DFT results

Task: estimate the r2SCAN+rVV10 result for Ba2SrSnN in P4/mmm.
Answer: resistivity–mean free path product along the worst axis 28.6 ×10⁻¹⁶ Ω m² and transport spin polarisation -63 %

Task: estimate the r2SCAN meta-GGA result for LaMg4Ni in Pmma.
Answer: resistivity–mean free path product along the worst axis 25.4 ×10⁻¹⁶ Ω m²

Task: estimate the r2SCAN meta-GGA result for Mg3Rh4Ge in P4/mmm.
Answer: resistivity–mean free path product along the worst axis 14.5 ×10⁻¹⁶ Ω m²

Task: estimate the r2SCAN meta-GGA result for ordered AgGa0.5Al0.5 in Pmm2.
Answer: resistivity–mean free path product along the worst axis 13.5 ×10⁻¹⁶ Ω m²

Q: What does r2SCAN meta-GGA give for Ba2SrYO4 in P2/m?
A: The resistivity–mean free path product along the worst axis is 41.1 ×10⁻¹⁶ Ω m².

Q: What does r2SCAN meta-GGA give for La2FeRuSi2 in P-4m2?
A: The resistivity–mean free path product along the worst axis is 32.1 ×10⁻¹⁶ Ω m².

Q: What does r2SCAN meta-GGA give for FePd8In2 in Immm?
A: The resistivity–mean free path product along the worst axis is 18.3 ×10⁻¹⁶ Ω m².

Q: What does r2SCAN meta-GGA give for MnPd8Ga2 in C2/m?
A: The resistivity–mean free path product along the worst axis is 18.6 ×10⁻¹⁶ Ω m².